Simulation summary

formula, space group, case, method, remark, ionization energy [eV], measured
(0 1 0) monoclinic Ba2Ca(HPO4)2(H2PO4)2 surface, P2_1/c, "terminated by H over O, O, PO and H, from the bulk band edges", DFT-HSE06, -, 8.19, -
(1 1 -1) monoclinic K3SmAs2S8 surface, C2/c, "terminated by half a plane of K over half a plane of K, half a plane of K and 3 S, from the bulk band edges", r²SCAN+rVV10, 4f levels left out, 4.52, -
K2Te3, Pnma, "(100) surface, ending in Te over K2Te, from the bulk band edges", DFT-HSE06, -, 5.19, -
(1 1 1) cubic AlNb4Te4Se4 surface, F-43m, "terminated by Al over Se, from the bulk band edges", r²SCAN+rVV10, -, 5.50, -
monoclinic Y2GeO5 (yttrium oxyorthogermanate), C2/c, "(0 0 1) surface, terminated by Y over O, from the bulk band edges", DFT-HSE06, -, 6.83, -
cristobalite-like GeSe2, I-42d, "(110) surface, ending in half a plane of GeSe2 over GeSe2, from the bulk band edges", r²SCAN+rVV10, -, 6.11, -
(1 0 1) orthorhombic Sr3V2H2O5 surface, Immm, "terminated by Sr over O, from the bulk band edges", DFT-HSE06, -, 3.14, -
monoclinic MoO3 (molybdenum(VI) oxide), Pc, "(1 0 -1) surface, terminated by half a plane of O over O, from the bulk band edges", DFT-HSE06, -, 9.24, MoO3 (Pnma): ionisation energy 9.5 eV
(0 1 0) triclinic LiMgInMo3O12 surface, P-1, "terminated by O over 2 O and Mo, from the bulk band edges", DFT-r2SCAN, -, 8.86, -
Ag3BiTe3, R-3, "(10-11) surface, ending in Te over Ag, from the bulk band edges", r²SCAN+rVV10, -, 5.15, -
TlTmTe2, R-3m, "(10-14) surface, ending in Te over TlTm, from the bulk band edges", r²SCAN+rVV10, 4f levels left out, 4.01, -
(10-10) hexagonal Sr3Co(CN)3 surface, P6_3/m, "terminated by N over Sr, from the bulk band edges", DFT-r2SCAN, -, 2.50, -